Computed values

At the HSE06 level, Ga substituting for Fe (next to 9 Fe and 3 Mn) in MnFe2Co2 (P3m1) (25% Ga) shows a density of states N(E) averaged over approximately E_F ± 0.4 eV of 0.348 states/eV per atom, a spin polarization P close to the Fermi level of -39.15 %, a net magnetic moment of the simulation cell (spin only) of 25.42 μ_B and a largest on-site spin moment of 4.051 μ_B.